Computed values

Calculations on ZnGa5 (Cmmm) with DFT-r2SCAN yield a D(E) averaged from about 0.2 eV below to about 0.2 eV above EF of 0.331 states/eV per atom. Calculations on Sr4Se3 (#166) with BEEF-vdW yield a D(E) averaged from about 0.2 eV below to about 0.2 eV above EF of 0.217 states/eV per atom. With DFT-PBEsol, we obtain for SrCrO2 (#123) (using the SrCuO2 cell parameters) a D(E) averaged from about 0.2 eV below to about 0.2 eV above EF of 0.749 states/eV per atom, an average vF of 2.155 10⁵ m/s, a DOS spin polarization near EF of 74.78 %, a G_VRH of 71.56 GPa, a Young's modulus (Voigt–Reuss–Hill average) of 180.2 GPa and a C11 of 248.8 GPa. With r2SCAN+D3(BJ), we obtain for 6R-tantalum disulfide (#160) (+3.6% shear deformation between [11-20] and [0001]) a D(E) averaged from about 0.2 eV below to about 0.2 eV above EF of 0.564 states/eV per atom, a strain-induced change in total energy of 1.230 meV atom⁻¹ and a σ_shear of 0.570 GPa. With vdW-DF2, we obtain for ZrGa2-type TiAl2 ((100) plane strained biaxially by +2.25%, remaining dimensions unchanged) a D(E) averaged from about 0.2 eV below to about 0.2 eV above EF of 0.481 states/eV per atom, a strain-induced change in total energy of 11.51 meV atom⁻¹ and an average in-plane stress (tensile positive) of 4.617 GPa. With WC, we obtain for Co4AuSn5 (#123) a D(E) averaged from about 0.2 eV below to about 0.2 eV above EF of 0.778 states/eV per atom, a DOS spin polarization near EF of -36.51 % and a max. atomic spin moment ms of 0.658 μ_B. With HSEsol, we obtain for Zr5Al2C3 (#166) a D(E) averaged from about 0.2 eV below to about 0.2 eV above EF of 0.220 states/eV per atom. With DFT-PBEsol, we obtain for ordered W0.6Mo0.4N (#8) a D(E) averaged from about 0.2 eV below to about 0.2 eV above EF of 0.513 states/eV per atom. With BEEF-vdW, we obtain for fluorite-type platinum dialuminide (#225) (uniaxial ε_[111] = +2%, ε⊥ = 0) a D(E) averaged from about 0.2 eV below to about 0.2 eV above EF of 0.406 states/eV per atom, an average vF of 9.812 10⁵ m/s, a strain-induced change in total energy of 4.299 meV atom⁻¹ and a uniaxial stress σ (positive in tension) of 3.636 GPa. Calculations on Mn2C (#58) with r2SCAN-L yield a D(E) averaged from about 0.2 eV below to about 0.2 eV above EF of 0.497 states/eV per atom, a DOS spin polarization near EF of -16.45 % and a max. atomic spin moment ms of 2.591 μ_B. Calculations on Ta2Rh2GaAl (#187) with WC yield a D(E) averaged from about 0.2 eV below to about 0.2 eV above EF of 0.527 states/eV per atom. With DFT-HSE06, we obtain for TiPtRu2 (P21/m) a D(E) averaged from about 0.2 eV below to about 0.2 eV above EF of 0.677 states/eV per atom.